First-principles data

r²SCAN + SOC gives CsLiLa2Se4 [Cmcm, #63] a magnitude of the valence-band spin splitting of 0.00 meV, a coefficient α of the SOC-induced valence-band spin splitting of 0.00 eV Å, a CB spin splitting of 0.00 meV and a spin-splitting strength α in the conduction band of 0.00 eV Å.
r²SCAN predicts that ScAg5Zn6 [Immm, #71] has an elastic tensor component C44 of 56.3 GPa, an elastic tensor component C55 of 25.6 GPa and an elastic tensor component C66 of 44.0 GPa.
r²SCAN predicts that MgPdGa [P-6m2, #187] has an unscreened intraband plasma energy of 6.50 eV, a lowest unscreened intraband plasma energy over electric-field directions of 4.93 eV, an energy of the lowest plasmon mode of 13.48 eV, a negative of the ratio of the real to the imaginary part of the permittivity at 633 nm of 0.50, a solar absorptance of an opaque sample of 32 % and a daylight transmittance of a 10 nm film of 26 %.
r²SCAN+rVV10 predicts that Ta3Te2 [I4/mmm, #139] has an unscreened intraband plasma energy of 4.25 eV, a lowest unscreened intraband plasma energy over electric-field directions of 1.76 eV, an energy of the lowest plasmon mode of 20.37 eV, a solar absorptance of an opaque sample of 49 %, a daylight transmittance of a 10 nm film of 28 % and a hyperbolic bandwidth of 0.27 eV.
r²SCAN gives Cs2CuH4F10 [P21/c] a NN H–F separation of 0.96 Å, a NN Cu–F separation of 1.75 Å and a NN Cs–F separation of 3.05 Å.
r²SCAN+U gives MgMnV(PO4)2F2 [P-1] an elastic tensor component C45 of 2.4 GPa, an elastic tensor component C46 of 9.2 GPa and an elastic tensor component C56 of 3.9 GPa.
r²SCAN predicts that Sc5Pt3 [P6_3/mcm, #193] has a CIE L* of 78, a colour parameter a* of 4, a CIELAB yellow-blue coordinate b* of 12 and a colour coordinate C* (CIELAB) of 12.
r²SCAN+U predicts that TlCoF4 [C2/c, #15] has a NN Co–F separation of 1.83 Å and a NN Tl–F separation of 2.63 Å.
r²SCAN gives LaRu2B6 [Immm] a calculated band gap of 0.00 eV.
r²SCAN gives ScHfRu [Amm2] a N(EF) of 0.61 per eV per atom.
r²SCAN gives Ce3Ru4Ge13 [P42mc] a N(EF) of 0.49 per eV per atom.
r²SCAN+rVV10 gives Ba3MnS5 [I4/mcm, #140] a Pugh's ductility index (B/G) of 1.81, a speed of longitudinal sound waves of 4.22 km/s, a shear sound velocity of 2.38 km/s, a mean sound speed of 2.65 km/s, a θD of 264 K and a minimum phonon thermal conductivity of 0.56 W/m-K.
r²SCAN+rVV10 predicts that C32H28Br2N8O2 [P-1, #2] has a density of states effective mass for electrons of 5.1 m_e, a conduction band effective density of states Nc at 300 K of 2.9e+20 cm^-3, an energy distance from the lowest conduction band to the next of 0.02 eV, a hole effective mass mh* of 24 m_e, a valence-band density-of-states effective mass of 15 m_e and a valence-band effective DOS at 300 K of 1.4e+21 cm^-3.
r²SCAN gives Ta5Mn [Cmmm, #65] a magnitude of the Mn spin magnetic moment with spin-orbit coupling of 2.88 Bohr magnetons.
r²SCAN gives EuO(OH) [P2_1/m, #11] a depth of the other spin channel's band edge below the valence band maximum of 0.90 eV and an energy of the other spin channel's band edge above the conduction band minimum of 3.69 eV.
r²SCAN predicts that Ni3Bi2Se2 [R-3m] has a Ni 3d PDOS per atom integrated over occupied states of 8.9, a centroid of the occupied Ni 3d PDOS (EF = 0) of -2.06 eV, a Bi 6s PDOS per atom integrated over occupied states of 1.9, a centroid of the occupied Bi 6s PDOS (EF = 0) of -11.49 eV, a Bi 6p PDOS per atom integrated over occupied states of 3.1 and a centroid of the occupied Bi 6p PDOS (EF = 0) of -3.86 eV.
r²SCAN+U gives Ca2FeNpO6 [P-1, #2] a NN Fe–O separation of 1.99 Å, a NN Np–O separation of 2.03 Å and a NN Ca–O separation of 2.32 Å.
r²SCAN predicts that ScIrPdGa [I-4m2, #119] has a N(EF) of 0.25 per eV per atom.
r²SCAN+rVV10 predicts that CsLi2Cd2Cl7 [I4/mmm, #139] has a valence-band separation Ev1 − Ev2 of 0.00 eV.
r²SCAN predicts that Sc3Zr3PdTe2 [P-62m, #189] has an average volume per atom of 21.6 A^3/atom.
r²SCAN predicts that GdCr2Al20 [Fd-3m, #227] has an Al 3p PDOS per atom integrated over occupied states of 2.1 and a centroid of the occupied Al 3p PDOS (EF = 0) of -4.40 eV.
r²SCAN predicts that Mn3VS8 [P6_3mc, #186] has a logarithmic volume derivative of the magnetic moment of 0.80 and a bulk modulus under hydrostatic loading of 62.5 GPa.
r²SCAN+rVV10 gives BiInTeS2 [P21/m] a band-gap shift per unit pressure of -64.6 meV/GPa, a calculated ∂Eg/∂(ln V) of 1.79 eV, a calculated derivative of the smallest direct gap with respect to ln V of 1.41 eV and a bulk modulus under hydrostatic loading of 27.8 GPa.
r²SCAN predicts that WO3 [P2_12_12_1, #19] has a hole effective mass along the b axis of 1.9 m_e, a hole effective mass along the a axis of 2.2 m_e and an effective mass of holes in the c direction of 36 m_e.